non-crystalline In-Ga oxide of metal composition In:Ga = 1:1, In atom (bonded to 6 O at 2.00 to 2.40 Å), pristine, quenched model 4 | r²SCAN (remark: such values missed their lab check, which had only other elements; a learned potential made the glass) | QCC C_Q for In-115: -382 MHz | quadrupolar asymmetry parameter ηQ: 0.40
amorphous In-Ga-Zn-O (In:Ga:Zn = 10:1:1), In atom (bonded to 6 O; 3.93 Å from the defect) at an O vacancy holding one H (charge +1; as H on metal; the missing O was bonded to 3 In and 1 Zn; nearest metals In at 2.1 Å, In at 2.2 Å, Zn at 2.4 Å, In at 2.8 Å and In at 3.4 Å) | LAK on r²SCAN geometries (remark: such values missed their lab check, which had only other elements; a learned potential made the glass) | QCC C_Q for In-115: -298 MHz
am-In2O3, In atom (bonded to 5 O; 3.91 Å from the defect) at an O vacancy holding two H (charge +2; as one H on metal and a hydroxyl; the missing O was bonded to 4 In; nearest metals In at 2.0 Å, In at 2.1 Å, In at 2.7 Å, In at 2.8 Å and In at 3.8 Å) | r²SCAN (remark: such values missed their lab check, which had only other elements; a learned potential made the glass) | QCC C_Q for In-115: 267 MHz | quadrupolar asymmetry parameter ηQ: 0.47
amorphous In-Ga-Zn-O (In:Ga:Zn = 2:1:1), In atom (bonded to 5 O; 3.30 Å from the defect) at an O vacancy holding two H (charge +2; as one H on metal and a hydroxyl; the missing O was bonded to 3 In and 1 Zn; nearest metals Zn at 1.8 Å, In at 2.1 Å, In at 2.4 Å, In at 2.4 Å and Ga at 3.8 Å) | LAK on r²SCAN geometries (remark: such values missed their lab check, which had only other elements; a learned potential made the glass) | QCC C_Q for In-115: 191 MHz
amorphous In-Ga-Zn-O (In:Ga:Zn = 1:3:2), In atom (bonded to 5 O; 4.00 Å from the defect) at an O vacancy holding one H (charge +1; as H on metal; the missing O was bonded to 2 In, 1 Ga and 1 Zn; nearest metals Ga at 1.7 Å, In at 2.1 Å, In at 2.6 Å, Zn at 2.6 Å and Ga at 3.7 Å) | HSE06 on r²SCAN geometries (remark: such values missed their lab check, which had only other elements; a learned potential made the glass) | QCC C_Q for In-115: -107 MHz
amorphous InGaZnO4 (cooled at 270 K/ps), In atom (bonded to 6 O; 2.67 Å from the defect) at an O vacancy holding two H (charge 0; as two H on metals; the missing O was bonded to 2 In, 1 Ga and 1 Zn; nearest metals Ga at 1.8 Å, In at 2.2 Å, In at 2.3 Å, Zn at 2.3 Å and In at 3.6 Å) | r²SCAN (remark: such values missed their lab check, which had only other elements; a learned potential made the glass) | QCC C_Q for In-115: -375 MHz | quadrupolar asymmetry parameter ηQ: 0.64
amorphous In-Ga-Zn oxide (In:Ga:Zn = 2:1:3), In atom (bonded to 6 O; 3.85 Å from the defect) at an O vacancy holding two H (charge 0; as two H on metals; the missing O was bonded to 1 In, 1 Ga and 2 Zn; nearest metals Ga at 1.9 Å, Zn at 2.1 Å, Zn at 2.1 Å, In at 2.4 Å and Zn at 3.3 Å) | LAK on r²SCAN geometries (remark: such values missed their lab check, which had only other elements; a learned potential made the glass) | QCC C_Q for In-115: -260 MHz
amorphous In-Ga-Zn-O (In:Ga:Zn = 2:1:2), In atom (neighbours O at 2.05, 2.11, 2.16 and 2.19 Å; H at 1.87 Å; nearest metal Zn at 3.07 Å; 1.87 Å from the defect) at an O vacancy holding two H (charge 0; as two H on metals; the missing O was bonded to 3 In and 1 Ga; nearest metals Ga at 1.9 Å, In at 2.3 Å, In at 2.6 Å, In at 2.6 Å and Ga at 3.3 Å) | r²SCAN (remark: such values missed their lab check, which had only other elements; a learned potential made the glass) | QCC C_Q for In-115: 228 MHz | quadrupolar asymmetry parameter ηQ: 0.57
amorphous In-Ga-Zn-O (In:Ga:Zn = 5:1:6), In atom (bonded to 6 O at 2.12 to 2.26 Å), pristine, quenched model 2 | HSE06 on r²SCAN geometries (remark: such values missed their lab check, which had only other elements; a learned potential made the glass) | QCC C_Q for In-115: -117 MHz
amorphous In-Ga-Zn oxide (In:Ga:Zn = 4:2:3), In atom (bonded to 5 O; 2.57 Å from the defect) at interstitial H (charge +1; as a hydroxyl; nearest metals In at 2.6 Å, In at 2.7 Å, Zn at 2.9 Å, In at 3.2 Å and In at 3.3 Å) | HSE06 on r²SCAN geometries (remark: such values missed their lab check, which had only other elements; a learned potential made the glass) | QCC C_Q for In-115: 96 MHz
non-crystalline In-Zn oxide of metal composition In:Zn = 5:1, In atom (bonded to 5 O; to 6 O without the defect; 2.44 Å from the defect) at interstitial H (charge -1; as a hydroxyl; nearest metals In at 2.4 Å, In at 2.7 Å, In at 2.7 Å, In at 2.7 Å and In at 2.8 Å) | r²SCAN (remark: such values missed their lab check, which had only other elements; a learned potential made the glass; it may ionize in a larger cell; metals trap two of the electrons, and in HSE06 such forms are almost never as stable as charge +1) | QCC C_Q for In-115: -273 MHz | quadrupolar asymmetry parameter ηQ: 0.71
amorphous In-Ga-Zn-O (In:Ga:Zn = 1:1:2), In atom (bonded to 5 O; 2.65 Å from the defect) at interstitial H (charge +1; as a hydroxyl; nearest metals In at 2.5 Å, In at 2.6 Å, Zn at 2.7 Å, In at 2.8 Å and Zn at 2.8 Å) | r²SCAN (remark: such values missed their lab check, which had only other elements; a learned potential made the glass) | QCC C_Q for In-115: -334 MHz | quadrupolar asymmetry parameter ηQ: 0.76
amorphous In-Ga oxide (In:Ga = 3:1), In atom (bonded to 4 O; to 5 O without the defect; 3.57 Å from the defect) at an O vacancy holding one H (charge -1; as H on metal; the missing O was bonded to 3 In and 1 Ga; nearest metals In at 2.0 Å, Ga at 2.1 Å, In at 2.5 Å, In at 3.3 Å and In at 3.6 Å) | r²SCAN (remark: such values missed their lab check, which had only other elements; a learned potential made the glass; it may ionize in a larger cell; metals trap two of the electrons, and in HSE06 such forms are almost never as stable as charge +1; includes a lasting rearrangement of the glass) | QCC C_Q for In-115: -281 MHz | quadrupolar asymmetry parameter ηQ: 0.70
amorphous In-Ga-Zn-O (In:Ga:Zn = 4:1:1), In atom (with a share of the trapped electrons; neighbours O at 2.13, 2.18 and 2.21 Å; nearest metal In at 2.74 Å; 2.69 Å from the defect) at interstitial H (charge -1; as a hydroxyl; nearest metals Ga at 2.5 Å, In at 2.6 Å, In at 2.7 Å, Ga at 2.8 Å and In at 3.1 Å) | HSE06 on r²SCAN geometries (remark: such values missed their lab check, which had only other elements; a learned potential made the glass; metals trap two of the electrons, and in HSE06 such forms are almost never as stable as charge +1; includes a lasting rearrangement of the glass) | QCC C_Q for In-115: 382 MHz | quadrupolar asymmetry parameter ηQ: 0.40
amorphous In-Ga-Zn-O (In:Ga:Zn = 3:1:1), In atom (bonded to 5 O; 3.03 Å from the defect) at interstitial H (charge +1; as a hydroxyl; nearest metals In at 2.6 Å, In at 2.7 Å, In at 2.8 Å, Ga at 2.8 Å and In at 3.0 Å) | r²SCAN (remark: such values missed their lab check, which had only other elements; a learned potential made the glass) | QCC C_Q for In-115: -188 MHz | quadrupolar asymmetry parameter ηQ: 0.34
amorphous In-Ga-Zn-O (In:Ga:Zn = 3:1:2), In atom (bonded to 6 O at 2.06 to 2.63 Å), pristine, quenched model 6 | LAK on r²SCAN geometries (remark: such values missed their lab check, which had only other elements; a learned potential made the glass) | QCC C_Q for In-115: 277 MHz
non-crystalline In-Zn oxide of metal composition In:Zn = 1:1, In atom (bonded to 5 O; 3.10 Å from the defect) at interstitial H (charge +1; as a hydroxyl; nearest metals Zn at 2.5 Å, Zn at 2.5 Å, In at 2.8 Å, In at 2.9 Å and In at 3.1 Å) | r²SCAN (remark: such values missed their lab check, which had only other elements; a learned potential made the glass) | QCC C_Q for In-115: 241 MHz | quadrupolar asymmetry parameter ηQ: 0.36
non-crystalline In-Ga oxide of metal composition In:Ga = 2:1, In atom (bonded to 6 O; 3.48 Å from the defect) at interstitial H (charge -1; as H on metal; nearest metals In at 1.9 Å, In at 2.0 Å, In at 2.4 Å, Ga at 2.7 Å and Ga at 3.2 Å) | r²SCAN (remark: such values missed their lab check, which had only other elements; a learned potential made the glass; usually not the lowest form at this charge) | QCC C_Q for In-115: 229 MHz | quadrupolar asymmetry parameter ηQ: 0.46
amorphous In-Zn oxide (In:Zn = 1:2), In atom (bonded to 5 O; 3.16 Å from the defect) at an O vacancy holding one H (charge +1; as H on metal; the missing O was bonded to 1 In and 2 Zn; nearest metals Zn at 1.9 Å, In at 2.0 Å, Zn at 2.0 Å, In at 3.2 Å and Zn at 3.3 Å) | r²SCAN (remark: such values missed their lab check, which had only other elements; a learned potential made the glass) | QCC C_Q for In-115: 309 MHz | quadrupolar asymmetry parameter ηQ: 0.47